Ta5NbSb2 (P-4m2), +2% biaxial strain in the (001) plane; LAK; density of states within about 0.2 eV of the Fermi level: 0.365 states/eV per atom; energy relative to the unstrained cell: 18.75 meV/atom; mean in-plane stress, positive in tension: 7.585 GPa
S4 Sn1 W1 (P2/m, #10); LDA (VWN) (remark: doubtful); density of states within about 0.2 eV of the Fermi level: 0.261 states/eV per atom
Al2 Cu1 Ta1 (I4/mmm, #139), on the lattice of TaTiAl2; WC; density of states within about 0.2 eV of the Fermi level: 1.197 states/eV per atom; mean Fermi velocity: 2.614 10⁵ m/s
HfTaN2 (P-6m2); LAK; density of states within about 0.2 eV of the Fermi level: 0.516 states/eV per atom; mean Fermi velocity: 3.299 10⁵ m/s
CdSnS3 (R3m), -1.5% uniaxial strain along [1-100]; PBE+D3(BJ); density of states within about 0.2 eV of the Fermi level: 0.246 states/eV per atom; energy relative to the unstrained cell: 0.808 meV/atom; uniaxial stress, positive in tension: -0.795 GPa
NbC (P-6m2); LDA; density of states within about 0.2 eV of the Fermi level: 0.790 states/eV per atom; mean Fermi velocity: 3.769 10⁵ m/s
WTiSSe3 (P3m1); PBE+D3(BJ); density of states within about 0.2 eV of the Fermi level: 0.283 states/eV per atom
Al2 As2 Li3 (C2/m, #12); LAK; density of states within about 0.2 eV of the Fermi level: 0.234 states/eV per atom
CrTaTe4 (P2/m); LAK; density of states within about 0.2 eV of the Fermi level: 0.233 states/eV per atom; spin polarisation near the Fermi level: -16.04 %; largest spin moment on one atom: 2.961 μB
Cu1 Mn2 Ni1 (R3m, #160), +3.6% shear strain between [0001] and [11-20]; r2SCAN; density of states within about 0.2 eV of the Fermi level: 1.188 states/eV per atom; mean Fermi velocity: 2.470 10⁵ m/s; energy relative to the unstrained cell: 3.380 meV/atom; shear stress: 2.817 GPa
WPCl (P-6m2), at 1 GPa; PBE+D3(BJ); density of states within about 0.2 eV of the Fermi level: 0.635 states/eV per atom
Hf1 S1 Te1 (P3m1, #156); r²SCAN+rVV10; density of states within about 0.2 eV of the Fermi level: 0.259 states/eV per atom